Computed values

compound & space group & functional & bulk modulus K [GPa] \\
\hline
Lu$_3$N$_4$Ta & Cmmm, orthorhombic & GGA-PBEsol & 229 \\